Simulation summary

- In3ZrHf3 (P63/m, #176), neutral boron at an interstitial site (B_i), supercell size: 28 atoms: r2SCAN meta-GGA density of states within about 0.4 eV of the Fermi level 0.625 states/eV per atom
- TaMo3 (P4/mmm): HSE06 hybrid DFT density of states within about 0.4 eV of the Fermi level 0.392 states/eV per atom
- CoLa6Te2 (P31m, #157): DFT (PBEsol) density of states within about 0.4 eV of the Fermi level 1.023 states/eV per atom
- VSi2 (P3212, #153), substitutional zirconium on the vanadium site (Zr_V), substitution level 1/9: HSE06 hybrid DFT density of states within about 0.4 eV of the Fermi level 0.288 states/eV per atom
- NiSbO4 (I41md): DFT (PBEsol) density of states within about 0.4 eV of the Fermi level 0.273 states/eV per atom, spin polarisation near the Fermi level -1.87 %, largest spin moment on one atom 0.805 μB
- PdNb6Ta5 (Immm, #71), neutral tantalum vacancy (VTa) (site 2 of 3), supercell size: 24 atoms: r2SCAN+D3(BJ) density of states within about 0.4 eV of the Fermi level 0.986 states/eV per atom
- GaFe5P (P4/mmm, #123), neutral gallium on the phosphorus site (GaP), supercell size: 28 atoms: HSE06 hybrid DFT density of states within about 0.4 eV of the Fermi level 0.366 states/eV per atom, spin polarisation near the Fermi level -16.30 %, net spin moment of the cell 51.6 μB, largest spin moment on one atom 2.810 μB
- Ni2Ti13 (P-1, #2), substitutional molybdenum on the titanium site (MoTi) (next to 3 Ni and 11 Ti), with 7.69% molybdenum: r2SCAN meta-GGA density of states within about 0.4 eV of the Fermi level 1.149 states/eV per atom